polar o-phase (Pca21) Hf0.5Zr0.5O2 (100) film with 6 layers of metal ions and vacuum on both sides, polar axis c, Hf and Zr in alternate planes, with 3 H2O taken up on each face per 26 Å² cell by PBEsol on r2SCAN+rVV10 geometries (remark: the same calculation in r2SCAN+rVV10 missed its lab check; the bare film is only metastable) -> energy change from the bare film (per H2O taken up, negative if favorable) -1.123 eV
polar o-phase (Pca21) ZrO2 (101) film with 8 layers of metal ions and vacuum on both sides, polar axis c, with 2 × (F⁻ added on the positive face and O replaced by F on the negative face) per 37 Å² cell by HSE06 on r2SCAN+rVV10 geometries (remark: not checked against measurements; includes the effect of the field from its faces' net charge; the bare film is only metastable) -> energy change from the bare film (per pair of charges put on the faces, taking up HF and giving off H2O, negative if favorable) -2.806 eV
isolated slab with 6 metal-atom layers built from bulk P42/nmc HfO2 in the (001) orientation, indexed on a 3.6 × 3.6 × 5.2 Å cell, with 1 × (3 O replaced by 2 N) on each face per 25 Å² cell by one-shot HSE06 on r2SCAN+rVV10 orbitals and geometries (remark: not checked against measurements; the film left that phase as it relaxed, and what it became depends on the search; the bare film is only metastable) -> energy change from the bare film (per 3 O replaced by 2 N, taking up NH3 and giving off H2O, negative if favorable) 4.669 eV